DFT results

| Crystal | Space group | Case | Method | Remark | Result |
|---|---|---|---|---|---|
| (2×1)-reconstructed Si(100) with each dimer atom capped by a single H compared with amorphous SiO2 bearing 4.1 OH/nm² | - | initial uptake of tricarbonyl(trimethylenemethane)ruthenium after the inhibitor acetic acid (100 Pa; a full layer wherever it stays), precursor gas at 10 Pa | transition-state theory on HSE06-D3(BJ)//r²SCAN+rVV10 (no better than guessing on published processes) | r2SCAN+rVV10 missed its lab check on sticking probabilities; first steps on ideal surfaces, not a film's selectivity; one patch of a glass that a learned potential made; the reference surface relaxed to a lower form; the slab has a lower form; this approach missed its lab check on selectivity; uptake on H-terminated Si is rough; uptake on SiO2 may be too high | log10 relative uptake rate (H-terminated Si vs. SiO2, 150 °C) 4.4; log10 relative uptake rate (H-terminated Si vs. SiO2, 250 °C) 4.0 |
| EtCpH adsorbed on Co/Si-terminated CoSi2(110) | - | EtCpH: 1-ethylcyclopentadiene | optB88-vdW//rev-vdW-DF2 | the same calculation in rev-vdW-DF2 missed its lab check | energy of adsorption (negative = exothermic) -1.61 eV; formation energy referenced to gas-phase CH4 and H2 5.47 eV |
| gas-phase silyl group transfer between AlF3 and SiH4 producing Al(SiH3)F2 and HF | - | - | PBE0-D3(BJ)//ωB97X-D3(BJ) | not checked against measurements; the saddle lies below the separated products | H(TS) − H(separated reactants) at 298 K on the singlet (S = 0) surface 134.0 kJ mol⁻¹ |
| hafnium dioxide | Pca21 | O monovacancy complexed with F replacing O, ground-state configuration in each charge state | DD-r²SCAN | not checked against measurements | ε(0/−) − Ev 5.79 eV; pressure coefficient of ε(0/-1) − EV 12 meV/GPa; pressure coefficient of EC − ε(0/-1) -1 meV/GPa |
| Ge(100)-(2×1) with coadsorbed OH and H (one pair per dimer, all OH along one edge of the dimer row) | - | band of the rock of CH3 bonded to N (the 2nd highest in wavenumber of 3 such; 3 modes per cell) at the reacting site after the step O-H* + Hf(NMe2)4 → O-Hf(NMe2)3* + HNMe2, in-plane cell area of 1.3 nm² | DFT (PBEsol) | not checked against measurements; the product may have lower forms | IR intensity per cell from the dynamic dipole normal to the surface 1.9 km/mol |
| the gas-phase dissociation Bi(NMe2)2⁻ → Bi(NMe2) + NMe2⁻ | - | - | ωB97M-V//ωB97X-D3(BJ) | not checked against measurements; a ground state's spin is unsure | dissociation energy at 0 K 2.32 eV |
| diffusion of the Ni vacancy along the (011) twin boundary in MnP-type NiSi | - | - | r2SCAN meta-GGA | not checked against measurements | defect formation energy at the boundary minus that of the same defect in bulk NiSi -0.24 eV |
| glassy MgSiO3 | - | reaction Si-O + HF → Si-F + H-O of one molecule with one Si-O bond, at the bond giving the lowest saddle point located | rev-vdW-DF2 on r²SCAN+rVV10 geometries | barely checked against measurements; a learned potential made the glass; probably about 0.2 eV too low, to judge by coupled cluster on molecules; the search is unsure in glasses with a metal; the molecule may have easier ways to react; the attacked bond doesn't fully break; includes the molecule's move from another atom, where it may react more easily | ΔE‡ relative to the molecule's lowest minimum beside the bond 0.78 eV |
| polar orthorhombic (Pca21) Hf0.5Zr0.5O2 with Lu on 12.5% of the cation sites and compensating vacancies on 3.12% of the O sites | - | stress-free, one quasi-random Hf14Zr14Lu4O62 cell | DFT-LDA | not checked against measurements | bulk modulus (Voigt–Reuss–Hill average) 225 GPa; arithmetic mean of the Voigt and Reuss shear moduli 91 GPa |
| molybdenum phosphide | P-6m2 | Co hopping between interstitial positions | r2SCAN meta-GGA | - | Bader charge on Co in the most stable configuration -0.47 e; Co magnetic moment in the lowest-energy configuration 0.0 μB; relaxation volume in the lowest-energy state 11.7 Å³; shortest Co-P distance in the lowest-energy state 2.02 Å; shortest Co-Mo distance in the lowest-energy state 2.54 Å |
| bcc W(110) / Si-terminated fluorite NiSi2(111) junction | - | stack order bottom → top, 15:8 coincidence-lattice match, strained by at most 2%, twist angle 5° between consecutive crystals' close-packed rows | PBEsol + Landauer transport | the same calculation in r2SCAN missed its lab check on sharp joins of pure metals; an idealized interface | ASR (area-specific resistance) 2.48 fΩ m²; mean electron reflection probability for incidence from the lower W 72.0 %; mean interface reflection probability for electrons from the upper NiSi2 55.7 %; Landauer conductance per unit cross-sectional area 0.2577 ×10¹⁵ S/m² |
| isolated system of one neutral magnesium atom and one neutral antimony atom | - | lowest-lying state found, measured from the free-atom dissociation limit | scalar-relativistic LDA | not checked against measurements; the basis may hold a barely bound electron too tightly | interaction energy at a separation of 0.4 Å 2190.8 eV |
| amorphous TiO2 film surface with an areal OH density of 4.1/nm² | - | reaction [C5H7O2]* + MoO2Cl2 → Cl* + [C5H7O2]MoO2Cl* at a full inhibitor layer of acetylacetone (enol) (bound by Hacac + OH* → C5H7O2* + H2O; 2.0 per nm²), less one molecule per cell,, A = 1.46 nm² per cell | rev-vdW-DF2//r²SCAN+rVV10 | not checked against measurements; one patch of a glass that a learned potential made | energy of the transition state with respect to the separated reactants 0.23 eV; transition-state energy relative to the adsorbed state 1.11 eV; ΔEr for forming the adsorbed products from the non-interacting reactants -0.59 eV |
| CO2 on hydroxylated wz-ZnO(10-10) (3.0 terminal OH, 3.0 bridging OH, 3.0 H2O per nm²) | - | coverage 0.75 per nm², reacted: CHO3 (with OH from the surface, on Zn) | ωB97M-V//r²SCAN+rVV10 | not checked against measurements; other products may be lower | reactive adsorption energy from the gas (negative if exothermic) -0.59 eV |
| organosilicate glass (SiCOH) with one methyl group to each Si (modelled as Si22C22O33H66) | - | reaction Si-CH3 + HF → Si-F + CH4 of one molecule with one Si-CH3 bond, at one 1.84 Å bond picked as typical, with the attacked Si bonded to 3 O and 1 C, and the leaving C to 3 H and 1 Si at angles of 109°, 111° and 113° to the bond, with the molecule beside it, before it reacts | r²SCAN+rVV10 | the glass is a bond-switching model | atoms-in-molecules (AIM) charge on the Si undergoing attack 3.15 e; Bader charge q(C) of the leaving atom -0.78 e; partial charge (Bader) on the molecule's F -0.80 e; atoms-in-molecules (AIM) net charge of the transferred hydrogen 0.75 e |
| CH2CH* dissociation into CH2* and CH* on Mo(111) | - | - | rev-vdW-DF2 | - | dTS(C–C) of the breaking bond 2.02 Å; ν_imag of the transition state (magnitude, slab frozen) 409 1/cm; net Bader charge on the adsorbate in the activated complex -1.46 e; ΔZPE‡ (forward) -0.12 eV |